Calculated properties

Compound	Space group	Theory	Remark	Result
rhombohedral Li₂BiSbO₆	R3	PBE0@PBE	-	calculated band gap Eg 3.96 eV
Zn3Sb2S2Cl8	C2/m	PBE+D3(BJ)	-	CBM effective mass 0.75 m_0
tetragonal CdSnO₂	P4mm	LDA	without LO-TO splitting	ω_max(Γ) 492 cm^-1
LiNi2P	P-3c1	GGA-PBE	-	largest on-site spin moment 0.000 Bohr magnetons